First-principles data

DFT-r2SCAN gives K<sub>3</sub>TlSc<sub>2</sub>O<sub>6</sub> in C2/m, no. 12 an E<sub>form</sub> of -2.38 eV atom⁻¹.
DFT-r2SCAN gives Ti<sub>6</sub>Fe<sub>5</sub>Ir in Cmmm, no. 65 an E<sub>form</sub> of -0.37 eV atom⁻¹.
r2SCAN+U predicts that RaNpO<sub>3</sub> in Imma, no. 74 has an E<sub>form</sub> of -3.38 eV atom⁻¹.
r2SCAN+rVV10 gives La<sub>6</sub>Sn<sub>2</sub>TeSe<sub>3</sub> in C2/m, no. 12 an E<sub>form</sub> of -1.76 eV atom⁻¹.
r2SCAN+U gives Tl<sub>2</sub>CdVF<sub>6</sub> in Fm-3m, no. 225 an E<sub>form</sub> of -2.44 eV atom⁻¹.
r2SCAN+rVV10 predicts that OsOF<sub>4</sub> in P2<sub>1</sub>2<sub>1</sub>2<sub>1</sub>, no. 19 has an E<sub>form</sub> of -1.72 eV atom⁻¹.
DFT-r2SCAN predicts that Rh2PtSn in P4/mmm has an E<sub>form</sub> of -0.33 eV atom⁻¹.
DFT-r2SCAN gives CaIrInGa in Cmc2<sub>1</sub>, no. 36 an E<sub>form</sub> of -0.58 eV atom⁻¹.
DFT-r2SCAN predicts that Mg<sub>16</sub>PdAl<sub>12</sub> in Cm, no. 8 has an E<sub>form</sub> of -0.08 eV atom⁻¹.
DFT-r2SCAN gives Pa2O5H2 in Cmmm an E<sub>form</sub> of -2.92 eV atom⁻¹.
r2SCAN+rVV10 predicts that KTlPaCl<sub>6</sub> in P-31c, no. 163 has an E<sub>form</sub> of -2.06 eV atom⁻¹.
DFT-r2SCAN gives Y<sub>3</sub>Pd<sub>3</sub>Ga<sub>2</sub> in Cmcm, no. 63 an E<sub>form</sub> of -0.88 eV atom⁻¹.
DFT-r2SCAN predicts that Sc3AsSe2 in C2/m has an E<sub>form</sub> of -1.79 eV atom⁻¹.
r2SCAN+rVV10 predicts that C<sub>13</sub>H<sub>10</sub>ClNO<sub>2</sub> in P-1, no. 2 has an E<sub>form</sub> of -0.19 eV atom⁻¹.
DFT-r2SCAN predicts that Ca<sub>2</sub>C<sub>2</sub>At in C2/c, no. 15 has an E<sub>form</sub> of -0.60 eV atom⁻¹.
DFT-r2SCAN gives CaMnGa<sub>4</sub> in Pmma, no. 51 an E<sub>form</sub> of -0.29 eV atom⁻¹.